According to BEEF-vdW, Cu1 Ga1 Hg2 S4 (I4̄) has a modulus of rigidity (Hill average) of 21.10 GPa, a Young's modulus (Voigt–Reuss–Hill average) of 56.16 GPa, a C11 of 73.39 GPa, a C12 of 47.43 GPa and a C13 of 46.83 GPa. At the PBEsol level, Si3 Zr5 (P3̄1m) shows a near-Fermi-level density of states (DOS, window half-width ≈ 0.4 eV) of 0.516 states/eV per atom. At the HSE06 level, CoPt3Se8 (R-3m) shows a near-Fermi-level density of states (DOS, window half-width ≈ 0.4 eV) of 0.263 states/eV per atom. According to r2SCAN+SOC, the (100) surface of Hf2Nb3C2N3 (C2/m) (4.6 Å film) (remark: doubtful: it includes the strain energy of another functional's geometry) has a surface energy γ of 3.81 J/m². According to r2SCAN, a neutral Zr vacancy in ZrVRh6 (P4/mmm) (32-atom cell) has a near-Fermi-level density of states (DOS, window half-width ≈ 0.4 eV) of 0.869 states/eV per atom. At the HSEsol level, Al1 Ca6 Zn1 (I4/mmm) shows a calculated energy gap of 0.00 eV. At the r2SCAN level, the (001) surface of Mg2PdSn2 (I41/amd) (14.7 Å film) shows a near-Fermi-level density of states (DOS, window half-width ≈ 0.2 eV) of 0.377 states/eV per atom. According to r2SCAN, CrMn2Co (P4/mmm) (remark: doubtful) has a near-Fermi-level density of states (DOS, window half-width ≈ 0.4 eV) of 0.363 states/eV per atom, a spin polarization around the Fermi energy of 50.50 % and a maximum local spin moment of 3.320 Bohr magnetons. At the GAM level, Rb_Ba (10-fold site) in Al1 Ba3 O5 (I4/mcm) (1 of 24 replaced) (remark: doubtful: it includes the strain energy of another functional's geometry) shows an energy of substitution of 3.64 eV. At the G0W0+BSE level, Ag1 B2 C8 Cu1 N8 (F4̄3m) shows an E_b (lowest direct exciton) of 1.726 eV, an excitation energy of the lowest-lying bright excitonic state of 3.539 eV, a threshold energy for strong absorption (10 per micrometer) of 3.532 eV, a R(589 nm) of 7.585 % and a refractive index at 589 nm of 1.760. At the WC level, B1 C7 K8 (C222) (pair in the close arrangement) (remark: doubtful: it includes the strain energy of another functional's geometry) shows a defect–defect interaction energy (negative if attractive) of -0.725 eV. At the HSE06 level, Zr_Sc in Al4 La1 Sc1 (F4̄3m) (1 of 4 replaced) shows a near-Fermi-level density of states (DOS, window half-width ≈ 0.4 eV) of 0.423 states/eV per atom.